Calculated properties

formula	case	functional	remark	result
interstitial O near the interface of amorphous Al2O3 on amorphous InGa3Zn2O8	2.2 Å into the amorphous InGa3Zn2O8 from interface 1, bonded to 1 Al + 1 In + 1 Zn at charge +2, bonded to 2 Al + 1 Ga + 1 Zn at charge -2	HSE06	one site in one model; a metastable level; includes a wider rearrangement of the stack; the defect moves or rebonds away from this site; not converged with the cell's size; this method missed its lab check	+1/0 CTL referenced to the VBM of amorphous InGa₃Zn₂O₈ 1.32 eV; depth of the (+1/0) defect level below the conduction band edge of amorphous InGa₃Zn₂O₈ 1.54 eV; +1/0 CTL referenced to the VBM of amorphous Al₂O₃ 1.08 eV; depth of the (+1/0) defect level below the conduction band edge of amorphous Al₂O₃ 4.36 eV
O-site N near the a-HfO₂/a-InGa₃Zn₂O₈ interface	within a-HfO₂, 1.1 Å beyond interface 1, first shell of 3 Hf	HSE06	one site in one model; a metastable level; includes a wider rearrangement of the stack; not converged with the cell's size; this method missed its lab check	+1/0 CTL referenced to the VBM of amorphous InGa₃Zn₂O₈ 2.48 eV; depth of the (+1/0) defect level below the conduction band edge of amorphous InGa₃Zn₂O₈ 0.38 eV; +1/0 CTL referenced to the VBM of amorphous HfO₂ 1.93 eV; depth of the (+1/0) defect level below the conduction band edge of amorphous HfO₂ 3.62 eV